Calculated properties

compound & space group & case & method & remark & result \\
\hline
K₄NaNBr₂ & R3̄m & - & MACE-MPA-0 (machine-learned potential) & doubtful: it relaxed to a cell whose proportions differ from the given one's by over 8% & wavenumber of the lowest-lying optical phonon at the Brillouin zone centre (negative if imaginary) 40.15 1/cm \\
PbSi₄C & Imm2 & uniaxial strain ∥ [010]: -2.4% & HISS & - & density of states within about 0.2 eV of the Fermi energy 0.213 states/eV per atom; strain energy 4.840 meV per atom; applied uniaxial stress (σ > 0 for tension) -3.510 GPa \\
Sn₂ZrS₄Se₂ & P3m1 & at 4 gigapascals & rVV10 & - & average volume per atom 22.4 Å³ per atom \\
scandium hafnium nitride Sc₂Hf₃N₄ & P3̄m1 & - & WC & - & E_f -2.10 eV atom⁻¹ \\
ZnSc₂GeN₄ & I4̄ & +0.8% (110) biaxial strain & MACE-MPA-0 (machine-learned potential) & - & strain energy 1.004 meV per atom; avg. in-plane stress (+ = tension) 1.533 GPa \\
hafnium tantalum molybdenum carbide HfTaMo₂C₄ & Cmmm & - & SevenNet-l3i5 (machine-learned potential) & - & E_f -0.36 eV atom⁻¹ \\
niobium bismuth antimonide Nb₆BiSb & Pm3̄ & - & SCAN & - & average volume per atom 18.9 Å³ per atom \\
NaCaAt3 & P63/mmc & at 3 GPa & GAM & - & average volume per atom 42.6 Å³ per atom \\